HfSi2 in Cmcm, Hf on Si's site paired with one Si vacancy by DFT-r2SCAN (remark: this method missed its lab check on diffusion in compounds) → activation enthalpy for diffusion parallel to c, ΔH<sub>f</sub> + ΔH<sub>m</sub>, at stoichiometry and 300 °C 5.42 eV, c-direction migration barrier E<sub>m</sub> (reference: lowest metastable intermediate on the path) 1.22 eV
the first transition state in the aqueous cleavage of the Si-N bond of Si(OH)3-NH2 (a cluster model of silicon nitride) by OH⁻, 4 further explicit waters, etchant at 1 mol/L, associative path; at this point: Si-O forms and H transfer by B3LYP-D4/C-PCM → length of the Si–N bond to the leaving group 1.728 Å, imaginary frequency magnitude 144 cm^-1, length of the forming Si–O bond 2.450 Å, forming bond–leaving group bond angle 80 degrees